Calculated properties

| compound | symmetry | case | theory | remark | result |
|---|---|---|---|---|---|
| ZrPd14In | P4/mmm | neutral In-on-Pd antisite (site 3 of 5), 32-atom cell, from the pure elements | r2SCAN | - | formation enthalpy -1.83 eV |
| ZnIr₂Sn₂(0001) surface | P3̄m1, #164 | 11.0 Å film | HSE06 | - | WF 4.40 eV |
| ordered Zr₀.₅Ti₀.₅NiGe | P4̄m2, #115 | - | MACE-MPA-0+D3(BJ) (machine-learned potential) | - | Hill shear modulus 75.69 GPa; polycrystalline Young's modulus (Hill) 195.3 GPa; excess enthalpy over a mechanical mixture of F4̄3m TiNiGe and F4̄3m ZrNiGe 8.897 meV atom⁻¹; ν_H 0.290; v_L (polycrystal) 5.987 km/s; polycrystalline transverse sound velocity 3.254 km/s |
| ScPdGa | P6̄m2, #187 | neutral Pd-site vacancy, 36-atom cell, from the pure elements | SevenNet-0 (machine-learned potential) | - | formation enthalpy 1.89 eV |
| LiP | P21/c | Na substituting for Li (9-fold site), 1 in 32 | r2SCAN | - | substitutional energy 0.48 eV |
| ordered ZrCuGe₀.₅Si₀.₅Sb | P4̄m2, #115 | neutral Cu on the Zr site, 32-atom cell | HISS | - | electronic density of states near the Fermi level (within about 0.4 eV) 0.242 states/eV per atom |
| calcium tungstate (CaWO₄) | I4₁/a, #88 | Ru substitutional on Ca, 10% Ru | rev-vdW-DF2 | - | M_tot per cell 4 μ_B; maximum site-projected spin moment 3.256 μ_B |
| ordered Cd₀.₈Hg₀.₂S₀.₆Te₀.₄ | Cm, #8 | - | r2SCAN | - | effective mass of electrons 0.09 m_0 |
| AgBrCl | Cm, #8 | sheet, 1 layer | r2SCAN | - | electronic density of states near the Fermi level (within about 0.2 eV) 0.991 states/eV per atom |
| K₂NaInI₄ | P2/m, #10 | - | SevenNet-l3i5 (machine-learned potential) | - | bulk elastic modulus 12 GPa |
| MgNb₂Ir₂ | P4/mbm, #127 | - | r2SCAN+SOC | - | calculated E_gap 0.00 eV |
| NaAlSi | P4/nmm, #129 | Ga substitutional on Si, 1 in 8 | r2SCAN | - | cell parameter a 4.085 angstrom; length of lattice vector c 7.415 angstrom; mean dopant-site bond length (CN = 4) 2.627 angstrom; relative change in volume per atom 0.447 % |
| YFeSi | P4/nmm, #129 | - | PBEsol | - | electronic density of states near the Fermi level (within about 0.4 eV) 0.942 states/eV per atom |
| Ta4Te7S | Pm | - | PET-OMAD-S (machine-learned potential) | doubtful: it includes the strain energy of another functional's geometry | enthalpy of formation -0.43 eV per atom |
| CaTi₂In₃Ga | Fmm2, #42 | - | PET-OMat-S (machine-learned potential) | - | bulk elastic modulus 65 GPa |
| MoPt | Pmma | (110) surface, 5.8 Å film | LDA | - | WF 4.91 eV |
| Pt₂Au₁₉Cu₁₄ | P1, #1 | close pair | r2SCAN+SOC | - | electronic density of states near the Fermi level (within about 0.4 eV) 0.309 states/eV per atom |
| Fe₂Co₂Ni(110) surface | I4mm, #107 | 3.5 Å film | PBEsol | - | E_surf 2.76 J/m^2 |
| ordered BaSn₀.₇₅Ge₀.₂₅O₃ | P1, #1 | - | PBEsol | doubtful: the cell and its end members may not have kept one structure | excess enthalpy over a mechanical mixture of P212121 BaGeO₃ and P212121 BaSnO₃ 7.714 meV atom⁻¹ |
| Mn₄NiPd₁₉Ga₄ | I4/mmm, #139 | - | PBEsol | - | electronic density of states near the Fermi level (within about 0.4 eV) 0.840 states/eV per atom; spin polarization ratio near the Fermi energy 2.50 %; maximum site-projected spin moment 3.796 μ_B |
| MgGa₅(100) surface | C2/m, #12 | 9.1 Å film | PBEsol | - | mean distance to the closest neighbouring atom 2.725 angstrom; film thickness (nucleus to nucleus) 7.138 angstrom; shortest interatomic distance 2.654 angstrom |
| ScPt₆Al | P4/mmm, #123 | Ag substitutional on Pt (next to 4 Al and 8 Pt), 1 in 24 | HSE06 | - | electronic density of states near the Fermi level (within about 0.4 eV) 0.424 states/eV per atom |
| TaRu₂In | P4/mmm, #123 | Pb substitutional on In, 1 in 8 | r2SCAN | - | substitutional energy 1.85 eV |
| Hf3ZrTaS10 | P3m1 | neutral S vacancy (site 4 of 10), 45-atom cell | rVV10 | - | electronic density of states near the Fermi level (within about 0.4 eV) 0.222 states/eV per atom |